Simulation summary

compound; space group; functional; remark; ΔE_f [eV atom⁻¹]
TaNbW2Se8; Pmm2; r²SCAN+rVV10; doubtful: it includes the strain energy of another functional's geometry; -0.76
InGa2N3; No. 193; r²SCAN+rVV10; doubtful: it includes the strain energy of another functional's geometry; -0.05